* O6 Se1 Sr3 [R-3]: DFT-r2SCAN C15 -0.1 GPa
* Ba8 Ge2 P1 [C2/m]: DFT-r2SCAN magnetic moment per atom 0.18 Bohr magnetons per atom
* Am6 S14 Si2 Zn1 [P3]: DFT-r2SCAN Si–S nearest-neighbor distance 2.08 Å, Zn–S nearest-neighbor distance 2.52 Å, Am–S nearest-neighbor distance 2.78 Å
* Ag1 Al1 F6 Mg1 [P-31c]: DFT-r2SCAN valence-band separation E_v1 − E_v2 0.00 eV
* Ag3 Bi1 Se3 [R3c]: r2SCAN+rVV10 V_zz(Se) 15.4 ×10²¹ V/m², selenium electric field gradient (EFG) asymmetry parameter 0.50
* As2 Ni7 V1 [I4/mmm]: DFT-r2SCAN bulk modulus B 185 GPa
* Mg2 N1 Sn1 Y1 [P4/mmm]: DFT-r2SCAN G 69.1 GPa, modulus of elasticity 165 GPa, Poisson ratio (ν) 0.19, ρ 4.85 g/cm^3, bulk modulus under hydrostatic loading 88.7 GPa, A^U 0.55
* In9 Pd4 Sc11 [Cmmm]: DFT-r2SCAN mean atomic volume 20.9 Å³ per atom
* YCrF6 [C2/m]: r2SCAN+U+rVV10 CBM effective mass 4.30 mₑ
* Ag2Au3F6 [R-3c]: DFT-r2SCAN number of electrons in occupied 4d states per Ag atom 9.8, Ag 4d-band center vs. E_F (occupied states) -1.73 eV, number of electrons in occupied 5d states per Au atom 9.4, Au 5d-band center vs. E_F (occupied states) -3.40 eV, number of electrons in occupied 2p states per F atom 5.6, F 2p-band center vs. E_F (occupied states) -4.48 eV
* K2 Na1 Sb1 [P6_3/mmc]: r2SCAN+rVV10 number of electrons in occupied 3p states per K atom 6.0, occupied K 3p band center relative to the valence band maximum -14.73 eV, number of electrons in occupied 5s states per Sb atom 1.8, occupied Sb 5s band center relative to the valence band maximum -7.47 eV, number of electrons in occupied 5p states per Sb atom 4.8, occupied Sb 5p band center relative to the valence band maximum -0.56 eV
* Sc3 Sn7 [Cmmm]: DFT-r2SCAN imaginary part of the dielectric constant due to interband transitions at 3 eV 16, imaginary part of the dielectric constant due to interband transitions at 5 eV 8.8
* Br6 Ce1 K1 Rb1 [P-31c]: r2SCAN+rVV10 calculated minimum vertical gap between the valence and conduction bands 1.45 eV
* Na3 Np1 Sc2 Se6 [C2/m]: DFT-r2SCAN Sc–Se nearest-neighbor distance 2.74 Å, Na–Se nearest-neighbor distance 2.91 Å, Np–Se nearest-neighbor distance 2.91 Å
* Ba6Sn2N [P21/c]: DFT-r2SCAN effective mass of holes at 3° to the a-axis 0.21 mₑ, b-axis hole mass m_h,b 0.34 mₑ, hole effective mass at 3 degrees from the direction perpendicular to the ab plane 0.51 mₑ
* Cu1 Ni3 [Cmmm]: DFT-r2SCAN C11 344 GPa, C12 174 GPa, C13 92.3 GPa, C22 271 GPa, C23 168 GPa, C33 366 GPa
* Hf6InSb2 [P-62m]: DFT-r2SCAN Hf 5d partial density of states at the Fermi level per eV per Hf atom 0.41, In 5s partial density of states at the Fermi level per eV per In atom 0.008, In 5p partial density of states at the Fermi level per eV per In atom 0.036, Sb 5s partial density of states at the Fermi level per eV per Sb atom 0.002, Sb 5p partial density of states at the Fermi level per eV per Sb atom 0.040
* C6H6NO8PrS [P-1]: r2SCAN+rVV10 V_zz(N) 4.10 ×10²¹ V/m², nitrogen electric field gradient (EFG) asymmetry parameter 0.05, absolute value of eQV_zz/h at the nitrogen nucleus 2.03 MHz, max. NQR freq. (N) 1.54 MHz, V_zz(S) -2.05 ×10²¹ V/m², sulfur electric field gradient (EFG) asymmetry parameter 0.86
* Hf2 Mn1 [P-3m1]: DFT-r2SCAN Hf–Mn nearest-neighbor distance 2.84 Å
* Cs1 Ni1 Np2 S4 [Cmcm]: DFT-r2SCAN magnetic moment at the Ni site -0.69 μB, magnetic moment at the Np site 3.53 μB
* O1 Sc3 Zr1 [P4/mmm]: DFT-r2SCAN d ln M/d ln V 1.57, bulk modulus under hydrostatic loading 83.4 GPa
* Mg3Pd2Zn7 [R-3m]: DFT-r2SCAN free-carrier plasma energy without interband screening 5.71 eV, minimum Drude plasma frequency over polarization directions 5.51 eV, lowest plasmon energy ħω_pl 11.18 eV, LSPR quality factor −ε′/ε″ (λ = 633 nm) 0.99, solar absorptance α_s (opaque) 24 %, light transmittance τ_v of a 10 nm layer 24 %
* Pt6 U1 Y1 [P4/mmm]: DFT-r2SCAN density of states at the Fermi level 0.62 per eV per atom
* C3H5N3O5Sr [Ima2]: DFT-HSE06 calculated band gap E_g 5.98 eV
* P7 Ru12 Zr2 [P-6]: DFT-r2SCAN free-carrier plasma energy without interband screening 1.60 eV, minimum Drude plasma frequency over polarization directions 0.86 eV, lowest plasmon energy ħω_pl 22.88 eV, solar absorptance α_s (opaque) 45 %, light transmittance τ_v of a 10 nm layer 16 %, spectral width of the indefinite-permittivity range 0.00 eV
* CaAuIn6 [P4/mmm]: DFT-r2SCAN average Bader volume per Ca atom 17.8 Å³, average Bader volume per Au atom 26.3 Å³, average Bader volume per In atom 27.7 Å³
* Ir3 Rh1 V2 [Cmmm]: DFT-r2SCAN (remark: metallic, and in good metals electrons carry most of the heat) B/G 1.92, P-wave velocity V_P 5.75 km/s, transverse sound velocity 3.19 km/s, mean sound velocity v_m 3.55 km/s, Debye characteristic temperature 442 K, lower limit of lattice thermal conductivity 1.2 W/(m·K)
* Ge1 S6 Sn4 [Cc]: r2SCAN+rVV10 average partial charge on tin by Bader partitioning 1.05 e, average partial charge on germanium by Bader partitioning 1.41 e, average partial charge on sulfur by Bader partitioning -0.93 e
* Au2 In3 Y2 [C2/m]: DFT-r2SCAN free-carrier plasma energy without interband screening 4.02 eV, minimum Drude plasma frequency over polarization directions 3.41 eV, lowest plasmon energy ħω_pl 11.96 eV, LSPR quality factor −ε′/ε″ (λ = 633 nm) 0.31, solar absorptance α_s (opaque) 38 %, light transmittance τ_v of a 10 nm layer 25 %
* Pd6 Sb4 Sr1 [P-6m2]: DFT-r2SCAN plasma frequency 3.93 eV, square root of the mean-square Fermi velocity 5.45 ×10⁵ m/s, interconnect figure of merit ρλ 18.1 ×10⁻¹⁶ Ω m², ω_p,min 3.64 eV, ω_p,max 4.44 eV, electrical resistivity times electron mean free path (ρ·λ) for transport along the best axis 14.1 ×10⁻¹⁶ Ω m²
* Pd1 Te4 Zr2 [C2/m]: r2SCAN+rVV10 V_zz(Pd) 1.16 ×10²¹ V/m², palladium electric field gradient (EFG) asymmetry parameter 0.46, absolute value of eQV_zz/h at the palladium nucleus 18.4 MHz, max. NQR freq. (Pd) 5.33 MHz, V_zz(Zr) -3.43 ×10²¹ V/m², zirconium electric field gradient (EFG) asymmetry parameter 0.10
* As1 La6 P2 S3 [C2/m]: r2SCAN+rVV10 C44 80.3 GPa, C55 37.9 GPa, C66 34.2 GPa, C15 22.1 GPa, C25 -10.8 GPa, C35 -7.7 GPa